Simulation summary

Calculations on AsAuKRb (Ama2, #40) (pressurized to 6 GPa) with r2SCAN (remark: doubtful) yield a total (electronic + ionic) dielectric constant of 10.3.

Calculations on Cu3Au-type CrPt₃ (+0.75% isotropic strain within the (110) plane) with r2SCAN (remark: without LO-TO splitting) yield a highest Γ-point phonon frequency of 209 cm^-1.

With SevenNet-l3i5 (machine-learned potential), we obtain for O₆PbSn₂ (Cm, #8) a Hill-averaged shear modulus G_H of 38.36 GPa, an E_Hill of 101.8 GPa, a largest normal-mode wavenumber at the simulation cell's Brillouin-zone center of 668.6 cm^-1, an E_mix (ref. PbO₂ and SnO₂, both C2/m) of 14.13 meV/atom, a ν_VRH of 0.327 and a polycrystalline longitudinal elastic wave velocity v_l of 4.566 km s⁻¹.

Calculations on MnO₆Sr₂Te (I4/m, #87) with r2SCAN (remark: not the ground state) yield a theoretical band-gap energy of 0.81 eV.

With r2SCAN+rVV10, we obtain for NaLi3Be2Te2S2 (Cm) (remark: doubtful) a harmonic mean of the directional hole effective masses of 0.582 mₑ.

With MACE-MPA-0 (machine-learned potential), we obtain for MnPd₇ (Fm3̄m, #225) (remark: not the ground state) a frequency of the lowest Γ-point optical mode (negative values denote imaginary frequencies) of 73.70 cm^-1.

With LDA, we obtain for AgHf₂Nb (P4/mmm, #123) a theoretical band-gap energy of 0.00 eV.

Calculations on Cd2Mg2S3Se (Amm2) with LDA yield a formation energy from the elements of -1.00 eV per atom.

With HSE12, we obtain for AgAuZr₂ (I4/mmm, #139) (same cell size and shape as Zr₂AuZn) a DOS near E_F (about ±0.2 eV) of 0.833 states/eV per atom and a mean Fermi velocity ⟨v_F⟩ of 5.871 10⁵ m/s.

With PET-OMAD-S (machine-learned potential), we obtain for LuN₂Sc (Cmmm, #65) a formation energy from the elements of -1.83 eV per atom.

Calculations on C₂N₃Ta₂V₃ (P3m1, #156) with SevenNet-l3i5 (machine-learned potential) yield a C44 of 96.14 GPa, a ν_VRH of 0.349, a polycrystalline longitudinal elastic wave velocity v_l of 7.276 km s⁻¹, an isotropic aggregate V_S of 3.500 km s⁻¹ and a θ_D from the mean sound velocity of 544.8 K.

With HSE06, we obtain for HfN₄Ti₂Zr (P3m1, #156) (remark: doubtful: it includes the strain energy of another functional's geometry) a formation energy from the elements of -1.69 eV per atom.

With TPSS, we obtain for Hf3SnS8 (P2) (remark: doubtful: it includes the strain energy of another functional's geometry) a formation energy from the elements of -1.19 eV per atom.

With r2SCAN, we obtain for YSc3In2N6 (P3m1) a formation energy from the elements of -1.40 eV per atom.

Calculations on AgCdZr₂ (P4/mmm, #123) with r2SCAN yield a DOS near E_F (about ±0.2 eV) of 1.019 states/eV per atom and a mean Fermi velocity ⟨v_F⟩ of 3.999 10⁵ m/s.

Calculations on NaCl-type calcium monoselenide with HSE06 yield a theoretical band-gap energy of 2.93 eV. As measured, it has a band gap of 3.85 eV (NaCl type, single crystal, 2 K, indirect, X conduction band to Γ valence band).

Calculations on Ag₂Al₃AuZr₃ (P6̄2m, #189) with HSE06 yield a DOS near E_F (about ±0.2 eV) of 0.388 states/eV per atom.

With PBEsol, we obtain for CaIr₂Ti (P4/mmm, #123) (remark: without LO-TO splitting) a highest Γ-point phonon frequency of 306 cm^-1.

With r2SCAN, we obtain for SrLaAgSe3 (C2/m) a volume of 28.2 Å^3/atom.

With PET-OMat-S (machine-learned potential), we obtain for NiSbSc₂ (Amm2, #38) a volume of 20.3 Å^3/atom.

Calculations on thortveitite-type scandium digermanate (C2/m, #12) ((100) biaxial strain, ε_∥ = +1.5%, ε_⊥ = 0) with PBEsol yield a theoretical minimum direct band gap of 4.199 eV.

With PBEsol, we obtain for GaInPSb (R3m, #160) (+1.2% uniaxial strain parallel to [0001]) (remark: without LO-TO splitting) a highest Γ-point phonon frequency of 314 cm^-1.

Calculations on AsBiLu₂O₈ (C2, #5) with PBEsol yield a total (electronic + ionic) dielectric constant of 19.5.

With HISS, we obtain for MnTi₂V₃ (R3̄m, #166) a DOS near E_F (about ±0.2 eV) of 0.768 states/eV per atom.